First-principles data

r²SCAN run on Rh₂Si₂Y (space group P4/nmm, No. 129) finished: interband contribution to ε2 at 0.5 eV = 59, interband contribution to ε2 at 0.75 eV = 53, interband contribution to ε2 at 1 eV = 39, interband contribution to ε2 at 1.25 eV = 25, interband contribution to ε2 at 1.5 eV = 18, interband contribution to ε2 at 2 eV = 13
r2SCAN+rVV10 run on CuGaHg₂Se₄ (space group I-4, No. 82) finished: interband contribution to ε2 at 0.5 eV = 3.7, interband contribution to ε2 at 0.75 eV = 3.4, interband contribution to ε2 at 1 eV = 3.3, interband contribution to ε2 at 1.25 eV = 3.4, interband contribution to ε2 at 1.5 eV = 4.1, interband contribution to ε2 at 2 eV = 8.7
r2SCAN+rVV10 run on CSe₃Ta₃ (space group R-3, No. 148) finished: interband contribution to ε2 at 3 eV = 12, interband contribution to ε2 at 5 eV = 9.5
r²SCAN run on Nb₅PdPt₄ (space group P4/mmm, No. 123) finished: interband contribution to ε2 at 3 eV = 16, interband contribution to ε2 at 5 eV = 13